Simulation summary

According to HSE12s, tetragonal AgCu2GaS4 (space group I-42m, no. 121) has a density of states within about 0.2 eV of the Fermi level of 0.591 states/eV per atom.